{"formula": "indium gallium zinc oxide", "sg": "P2/m", "case": "magnesium–vacancy defect pair (Mg_Zn–Vac_Ga), Ga and Zn ordered in rows, charge -3, atom: Mg with 5 O at 1.96 to 2.06 Å, part of the defect", "xc": "PBEsol ΔSCF on r2SCAN geometries", "remark": "such values missed their lab check, which had only other elements; the frozen core may make Mg's shifts 10 to 20% too large", "Mg 2p core-level binding energy shift relative to substitutional Mg on the Zn site in charge state 0 [eV]": -1.32}